Compound	System	Theory	Remark	Mean bulk cation–anion polar displacement along the out-of-plane direction [Å]
a shorted capacitor of wurtzite Al0.86B0.14N (0001) between N-ended TiN(111) electrodes	8 cation planes thick, ordered alloy with zigzag chains of the rarer cation, rock-salt TiN strained to fit the film, single domain	r²SCAN+rVV10	not checked against measurements	0.56
shorted capacitor of polar (Pca21) Hf0.5Zr0.5O2 (001) on Ti-ended TiN(111) and under Pd(111)	8 cation planes thick, ordered alloy, rock-salt TiN and fcc Pd strained to fit the film, abrupt single-domain model, polarization counted from cubic fluorite, polarized toward the top interface	r²SCAN+rVV10	not checked against measurements	0.29
a shorted capacitor of wurtzite Ga0.67Sc0.33N (0001) between Zr-ended ZrB2(0001) electrodes	8 cation planes thick, ordered alloy with zigzag chains of the rarer cation, AlB2-type ZrB2 strained to fit the film, single domain	r²SCAN+rVV10	not checked against measurements	0.58
a shorted capacitor of tetragonal (P4mm) PbZr0.5Ti0.5O3 (001) between TiC(001) electrodes	17 cation planes thick, ending in PbO, ordered alloy, rock-salt TiC strained to fit the film, abrupt single-domain model	r²SCAN+rVV10	not checked against measurements	0.42
a shorted capacitor of polar (Pca21) Hf0.5Zr0.5O2 (111) between Pt(111) electrodes	6 cation planes thick, ordered alloy, fcc Pt strained to fit the film, abrupt single-domain model, polarization counted from cubic fluorite, with 1/2 O added for each outermost cation at its top interface, polarized away from the top interface	r²SCAN+rVV10	not checked against measurements	0.17
a shorted capacitor of wurtzite Al0.86B0.14N (0001) between Ta(111) electrodes	8 cation planes thick, ordered alloy with zigzag chains of the rarer cation, bcc Ta strained to fit the film, single domain	r²SCAN+rVV10	not checked against measurements	0.56
wurtzite Al0.75Sc0.25N(0001) capacitor with short-circuited V(110) electrodes	8 cation planes, ordered, zigzag minority-cation chains, bcc V matched to film, single domain	r²SCAN+rVV10	not checked against measurements	0.55
short-circuited MIM structure (insulator: wurtzite Ga0.67Sc0.33N(0001), electrodes: CoAl(110))	8 cation layers thick, ordered alloy with zigzag minority-cation chains, CsCl-type CoAl strained to match the film, abrupt interfaces, single domain	r²SCAN+rVV10	not checked against measurements	0.58
wurtzite Al0.67Sc0.33N(0001) capacitor with short-circuited Mo(110) electrodes	8 cation planes thick, ordered alloy with zigzag chains of the rarer cation, bcc Mo strained to fit the film, single domain, with In in place of all the outermost cations at its top interface, polarized toward the top interface	r²SCAN+rVV10	not checked against measurements	0.50
wurtzite ZnO(0001) film sandwiched between C-terminated TiC(111) electrodes under short-circuit conditions	8 cation monolayers, single-domain state, abrupt contacts to rs-TiC strained onto the film	r²SCAN+rVV10	not checked against measurements	0.63